Calculated properties

MGGAC gives a neutral Mg vacancy (next to 4 S) in Mg2Cd2S3Se (space group Cm) (32-atom cell) a calculated widest DOS gap near the Fermi level EF of 2.472 eV and a calculated ε(lowest unoccupied) − ε(highest occupied) of 0.000 eV. DD-r2SCANH predicts that LiBiF4 (space group I41/a) has a calculated widest DOS gap near the Fermi level EF of 8.254 eV and a calculated ε(lowest unoccupied) − ε(highest occupied) of 8.254 eV. hybrid DFT (HSE06) predicts that substitutional tellurium on the bromine site (Te(Br)) (next to 5 Cs and 1 Rb) in orthorhombic ordered Cs0.75Rb0.25Br (space group Cmmm) (substitution level 1/16) has a calculated widest DOS gap near the Fermi level EF of 2.558 eV, a calculated ε(lowest unoccupied) − ε(highest occupied) of 1.301 eV and a total spin magnetic moment of the cell of 1 μB. hybrid DFT (HSE06) gives substitutional scandium on the yttrium site (Sc(Y)) (site 1 of 2) in hexagonal YGaO3 (space group P6_3cm) (substitution level 1/6) a calculated widest DOS gap near the Fermi level EF of 4.783 eV and a calculated ε(lowest unoccupied) − ε(highest occupied) of 4.783 eV. r2SCAN0 gives neutral yttrium on the scandium site (Y(Sc)) (site 2 of 4) in monoclinic YSc4AlN6 (space group Cm) (24-atom simulation cell) a calculated widest DOS gap near the Fermi level EF of 2.190 eV and a calculated ε(lowest unoccupied) − ε(highest occupied) of 2.190 eV. hybrid DFT (HSE06) predicts that substitutional tellurium on the chlorine site (Te(Cl)) (site 1 of 2) in monoclinic Cs4AuHCl2 (space group P2/m) (substitution level 1/8) has a calculated widest DOS gap near the Fermi level EF of 2.192 eV, a calculated ε(lowest unoccupied) − ε(highest occupied) of 0.953 eV, a total spin magnetic moment of the cell of 1 μB and a largest local magnetic moment (spin contribution) of 0.805 μB. Measurements on undoped MgTe (phase not stated) find a band gap of 3.49 eV. DFT (r2SCAN) predicts that substitutional beryllium on the magnesium site (Be(Mg)) in B8 magnesium telluride (x_Be = 12.5%) has a calculated widest DOS gap near the Fermi level EF of 1.522 eV and a calculated ε(lowest unoccupied) − ε(highest occupied) of 1.522 eV. hybrid DFT (HSE06) predicts that Sb substituting for Pb (site 2 of 4) in Pb8STe7 (space group P-1) (1 in 16) (remark: doubtful: the cells may differ in a second way, such as a distortion that only some of them made, so their differences needn't come from the stated change) has a calculated widest DOS gap near the Fermi level EF of 0.897 eV and a calculated ε(lowest unoccupied) − ε(highest occupied) of 0.000 eV. r2SCAN0 gives substitutional sodium on the calcium site (Na(Ca)) in tetragonal CsCaHF2 (space group P4/mmm) (substitution level 1/6) a calculated widest DOS gap near the Fermi level EF of 5.355 eV, a total spin magnetic moment of the cell of 1 μB and a largest local magnetic moment (spin contribution) of 0.406 μB. In experiments on MgO (magnesia, Fm-3m), the band gap is 7.8 eV. vdW-DF3-opt2 gives MgO (space group Ibam) a calculated widest DOS gap near the Fermi level EF of 3.190 eV and a calculated ε(lowest unoccupied) − ε(highest occupied) of 3.190 eV. hybrid DFT (HSE06) gives triclinic In3Al4As4Sb3 (space group P1) a calculated widest DOS gap near the Fermi level EF of 0.293 eV and a calculated ε(lowest unoccupied) − ε(highest occupied) of 0.293 eV. DFT-PBEsol predicts that substitutional selenium on the chlorine site (Se(Cl)) in monoclinic Cs2HfF4Cl2 (space group C2/m) (substitution level 1/8) has a calculated widest DOS gap near the Fermi level EF of 3.855 eV and a calculated ε(lowest unoccupied) − ε(highest occupied) of 0.233 eV.